Calculated properties

Crystal & Symmetry & System & Theory & Remark & top zone-centre optical mode [cm-1] \\
\hline
cubic GaAlSc6N2 & Fm-3m & - & HSE06 & without LO-TO splitting & 521 \\
tetragonal CuRh2Hf & P4/mmm & - & PBEsol & without LO-TO splitting & 220 \\
tetragonal ZnIr2Mo & P4/mmm & - & HSE06 & without LO-TO splitting & 259 \\
rhombohedral HgMgNa2F6 & R3 & under uniaxial strain of +1% in the [1-100] direction & PBEsol & without LO-TO splitting & 446 \\
rhombohedral NaGeP & R3m & - & PET-OMAD-S (machine-learned potential) & without LO-TO splitting & 358 \\
Ba4Mg2Sb3As & Cm & - & r²SCAN & without LO-TO splitting & 238 \\
FeB-type TiSi & Pnma & - & r²SCAN & without LO-TO splitting & 465 \\
Heusler AlCo2Nb & Fm-3m & (001)-plane biaxial strain: -0.8% & MACE-MPA-0 (machine-learned potential) & without LO-TO splitting & 330 \\
orthorhombic Pb3Ge5 & Amm2 & - & PET-OMat-S (machine-learned potential) & doubtful: it relaxed to a cell whose proportions differ from the given one's by over 8%; without LO-TO splitting & 238 \\
tetragonal V2ZrHfGe2 & I4mm & - & HSE06 & without LO-TO splitting & 298 \\
trigonal Ga5InAs3Sb3 & P3m1 & (0001)-plane biaxial strain: +1.6% & r²SCAN & without LO-TO splitting & 250 \\
rhombohedral Al7As6Sb & R3m & - & r²SCAN & without LO-TO splitting & 391 \\
tetragonal In2B3N5 & I-4m2 & - & r²SCAN & without LO-TO splitting & 1043 \\
TlIn3H4Se4 & P1 & on the lattice of TlIn3H4S4 & r²SCAN+D3(BJ) & without LO-TO splitting & 4339 \\
cubic ZnPdRhCd & F-43m & same cell size and shape as MgRhPdZn & PBEsol & without LO-TO splitting & 232 \\
orthorhombic La3P2Se & Immm & - & HSE06 & without LO-TO splitting & 263 \\
InNi2Si2 & I4/mmm & - & PET-OMat-S (machine-learned potential) & without LO-TO splitting & 447 \\
trigonal V2O & P-3m1 & same cell size and shape as Ti2O & r²SCAN & without LO-TO splitting & 384 \\
cubic InCuPdHf & F-43m & (110)-plane biaxial strain: +4.5% & r²SCAN & without LO-TO splitting & 170 \\
tetragonal Hf2GeN4 & I-42d & under uniaxial strain of -2.4% in the [001] direction & PBEsol & without LO-TO splitting & 787 \\
tetragonal SnMnSr2O6 & I4/m & - & PBEsol & without LO-TO splitting & 757 \\
RuPd3 & Pm-3m & - & BEEF-vdW & without LO-TO splitting & 208 \\
rhombohedral Si5CGe4 & R3m & under uniaxial strain of -1% in the [0001] direction & SevenNet-l3i5 (machine-learned potential) & without LO-TO splitting & 678 \\
hexagonal Sn2Cu2Ni & P-6m2 & sheared by +2.4% between the [1-100] and [0001] axes & PBEsol & without LO-TO splitting & 248 \\